* Pt-Al-Sn compound PtAlSn [F-43m]: r²SCAN average volume per atom 19.5 Å^3/atom
* Rh-Pt compound RhPt [P4/mmm]: r²SCAN average volume per atom 14.5 Å^3/atom
* CrNi14Al [P4/mmm]: r²SCAN average volume per atom 10.8 Å^3/atom
* lithium aluminum rhodium oxide Li<sub>2</sub>AlRhO<sub>4</sub> [C2/m]: r²SCAN average volume per atom 8.7 Å^3/atom